crystal & case & functional & remark & reaction energy with each species adsorbed separately [eV] \\
\hline
SiI3CH3(a) → CH3(a) + SiI3(a) at the Si-terminated WSi2(112) surface, tetragonal polymorph & - & optB88-vdW//rev-vdW-DF2 & not checked against measurements & -1.32 \\
fragmentation of a C6 chain adsorbed on Ir(211) into 2 surface-bound CCC species & chain-C6: a chain of bare carbon atoms & RPBE//rev-vdW-DF2 & not checked against measurements & -0.45 \\